NdRbTe2 (R-3m)
functional: PBE
E_f: -1.41 eV/atom

HeFe2F6 (Fm-3m)
functional: r²SCAN+U
site magnetic moment (max.): 4.08 μB
magnetization: 0.00 T
magnetic energy difference ΔE = E_other − EFM (lowest-energy other order): -173 meV per magnetic atom

I2KRb (R-3m)
functional: the RPA on the volume (on PBEsol's orbitals)
RPA atomic volume: 45.99 Å³ per atom

Al3Ni2PtZr3 (P-62m)
functional: r²SCAN
E_f: -0.81 eV/atom

Ni3SmSn2 (P6/mmm)
functional: PBE
bulk modulus K: 106 GPa

Br3Cr (Pm-3m)
functional: r²SCAN+U
crystal density: 3.74 g/cm^3
Fermi-level density of states: 0.593 per eV per atom
expt.: Br3Cr (hexagonal, R-3): density = 4.68 g/cm³ (298 K)

Li3FeP2 (Pn-3m)
functional: r²SCAN
volume: 14.9 Å³ per atom

H5Na3Pt (Imm2)
functional: HSE06
calculated VBM–CBM gap: 1.47 eV